First-principles data

formula  symmetry  system  functional  remark  isotropic component of the ¹⁷⁷Hf hyperfine tensor [MHz]  ¹⁷⁷Hf anisotropic hyperfine parameter b (A∥ = a + 2b) [MHz]
monoclinic HfO₂  -  complex formed by a sulfur atom occupying an oxygen lattice site and a silicon atom occupying a hafnium lattice site, charge -1, spin 1/2, on the O site with 4 Hf at a mean 2.20 Å, about C1 symmetry, nucleus: Hf with 6 O at 2.03 to 2.21 Å and 1 S at 2.50 Å, 4.33 Å from the atom with the most spin  DD-PBE0 on HSE06 geometries  this charge is never the stable one; the isotropic part lacks core polarization  43.7  4.72
α-Al₂O₃  R3̄c  complex formed by a hafnium atom occupying an aluminum lattice site and a zinc atom occupying an aluminum lattice site, charge +1, spin 1/2, about C1 symmetry, nucleus: Hf with 6 O at 1.99 to 2.09 Å, part of the defect, 3.98 Å from the atom with the most spin  r²SCAN on HSE06 geometries  HSE06, which gave the structure, may spread the hole too far; the isotropic part lacks core polarization  -4.29  0.22
zircon-type HfSiO₄  -  iron atom occupying a hafnium lattice site, charge +1, spin 7/2, about C1 symmetry, nucleus: Hf with 8 O at 2.06 to 2.30 Å, 3.84 Å from the atom with the most spin  DD-PBE0 on HSE06 geometries  hardly checked against measurements for such a metal; the isotropic part lacks core polarization  -2.54  -0.12
ordered Hf₀.₅Zr₀.₅O₂  Pc  complex formed by a tungsten atom occupying a hafnium lattice site and an oxygen interstitial, polar orthorhombic phase, Hf and Zr in alternate (001) planes, charge -1, spin 1/2, about C1 symmetry, nucleus: Hf with 7 O at 2.07 to 2.26 Å, 3.6 Å from the atom with the most spin  r²SCAN on HSE06 geometries  hardly checked against measurements for such a metal; the isotropic part lacks core polarization  9.26  0.51
hexagonal La2O3  P-3m1  Hf on La's site next to N on O's site, charge +1, spin 1/2, on the O site with 6 La at a mean 2.73 Å, about C1 symmetry, nucleus: Hf with 5 O at 2.04 to 2.19 Å and 1 N at 2.32 Å, part of the defect, 2.32 Å from the atom with the most spin  r²SCAN on HSE06 geometries  this charge is never the stable one; the isotropic part lacks core polarization  -19.8  0.32
monoclinic ZrO₂  -  complex formed by a hafnium atom occupying a zirconium lattice site and a niobium atom occupying a zirconium lattice site, charge -1, spin 1, about C1 symmetry, nucleus: Hf with 7 O at 2.06 to 2.25 Å, part of the defect, 4.06 Å from the atom with the most spin  r²SCAN on HSE06 geometries  hardly checked against measurements for such a metal; the isotropic part lacks core polarization  2.50  0.28
beta-Si3N4  P63/m  Hf on Si's site next to Si on N's site, charge 0, spin 1/2, on the N site with 3 Si at a mean 1.74 Å, about C1 symmetry, nucleus: Hf with 4 N at 2.02 to 2.83 Å, part of the defect, 2.68 Å from the atom with the most spin  PBEsol on HSE06 geometries  the isotropic part lacks core polarization  0.07  12.2
wurtzite AlN  -  complex formed by a hafnium atom occupying an aluminum lattice site and a magnesium atom occupying an aluminum lattice site, charge -1, spin 1/2, about Cs symmetry, nucleus: Hf with 5 N at 2.04 to 2.92 Å, part of the defect and with the most spin  PBEsol on HSE06 geometries  hardly checked against measurements for such a metal; the orbital term is left out, and may be large; the isotropic part lacks core polarization  89.8  20.2